Computed values

crystal  symmetry  theory  remark  formation energy per atom [eV per atom]
Ca8AuBi5  I-4  DFT-LDA  doubtful: it includes the strain energy of another functional's geometry  -0.91
Pt3AgGa2  P4/mmm  GGA-PBEsol  -  -0.43